monoclinic ZrO2 in P21/c, Ti on Zr's site next to interstitial O, charge -1, spin 1/2, about C1 symmetry, nucleus: O with 3 Zr at 2.06 to 2.12 Å, 4.46 Å from the atom with the most spin / HSE06 (remark: this charge is never the stable one) / net p spin on the atom (in its PAW sphere) 0.015 electrons
amorphous oxide with a metal composition of In:Ga:Zn = 10:1:1, O atom (neighbours Ga at 2.03 Å (which has 5 O), In at 2.11 Å (6 O), In at 2.16 Å (6 O)), quenched sample #6, defects: none, rearranged to lower energy, broadening: 1 eV, energy calibration: measured ZnO peak / r2SCAN with a full core hole (remark: such values missed their lab check; a learned potential made the glass) / peak energy of the O K-edge absorption (5th of 5 peaks) 546.3 eV